Computed values

According to DFT-PBEsol, a neutral O vacancy (V_O) (site 4 of 4) in monoclinic K2Cr2O7 (bichromate of potash) [C2/c, no. 15] (44-atom cell, chemical potentials of the pure elements) (remark: doubtful: the cell isn't fully relaxed) has a defect formation energy of 3.51 eV.
At the r2SCAN+D3(BJ) level, a neutral S vacancy (V_S) (site 2 of 4) in triclinic Sn3PtS4Se4 [P1, no. 1] (24-atom cell, chemical potentials of the pure elements) shows a defect formation energy of 2.28 eV.
At the BEEF-vdW level, a neutral Pd-on-Zn antisite defect (Pd_Zn) (8-fold site) in tetragonal HfPdZn4 [P4/mmm, no. 123] (24-atom cell, chemical potentials of the pure elements) (remark: doubtful: it includes the strain energy of another functional's geometry) shows a defect formation energy of -0.37 eV.
At the DFT-HSE06 level, a neutral Pd vacancy (V_Pd) in tetragonal CoPdZn6 [P4/mmm, no. 123] (32-atom cell, chemical potentials of the pure elements) (remark: doubtful: it includes the strain energy of another functional's geometry) shows a defect formation energy of 1.84 eV.
At the DFT-PBEsol level, a neutral Sr interstitial in Sr2AuZn3 [Fmmm] (36-atom cell, from the pure elements) shows a defect formation energy of 2.01 eV.
According to MACE-MPA-0 (machine-learned potential), a neutral O vacancy (V_O) (site 3 of 4) in orthorhombic NaNpCO5 [Pmn2_1, no. 31] (32-atom cell, chemical potentials of the pure elements) has a defect formation energy of 4.70 eV.
At the DFT-r2SCAN level, a neutral Al-on-I antisite (next to 5 La) in La3Al2I2 [P-1] (28-atom cell, from the pure elements) shows a defect formation energy of 4.04 eV.
At the DFT-r2SCAN level, a neutral N vacancy (site 1 of 2) in YSc2Ga3N6 [C2/m] (36-atom cell, from the pure elements) shows a defect formation energy of 3.71 eV.
At the DFT-PBEsol level, a neutral Cd vacancy (next to 4 S) in MgCd2S2Te [P3m1] (24-atom cell, from the pure elements) (remark: doubtful) shows a defect formation energy of 2.77 eV.
At the DFT-HSE06 level, a neutral Zn vacancy (8-fold site) in Mg5PtZn4 [P4/mmm] (40-atom cell, from the pure elements) (remark: doubtful: it includes the strain energy of another functional's geometry) shows a defect formation energy of 0.35 eV.
At the DFT-HSE06 level, a neutral Mg vacancy (V_Mg) in monoclinic Mg2ZrO4 [C2/m, no. 12] (42-atom cell, chemical potentials of the pure elements) shows a defect formation energy of 9.14 eV.
According to DFT-PBEsol, a neutral Ca vacancy (V_Ca) in tetragonal CaLa2SbN [P4/mmm, no. 123] (30-atom cell, chemical potentials of the pure elements) has a defect formation energy of 0.43 eV.
At the DFT-HSE06 level, a neutral W-on-Ta antisite defect (W_Ta) (site 3 of 3) in orthorhombic Ta5WMo6 [Immm, no. 71] (24-atom cell, chemical potentials of the pure elements) (remark: doubtful: it includes the strain energy of another functional's geometry) shows a defect formation energy of 0.23 eV.
According to DFT-PBEsol, a neutral Ca vacancy (V_Ca) (5-fold site) in orthorhombic Ca5TaN4F2 [Amm2, no. 38] (36-atom cell, chemical potentials of the pure elements) (remark: doubtful: a missing or small moment may come from starting with too little spin, or none) has a defect formation energy of -0.48 eV.
According to DFT-HSE06, a neutral Ti vacancy (site 2 of 2) in Ti3VO8 [Immm] (36-atom cell, from the pure elements) (remark: doubtful: it includes the strain energy of another functional's geometry) has a defect formation energy of 12.41 eV.
At the DFT-r2SCAN level, a neutral Sn vacancy (V_Sn) in a sheet of Sn2HfF8 (33-atom cell, chemical potentials of the pure elements) shows a defect formation energy of 2.54 eV.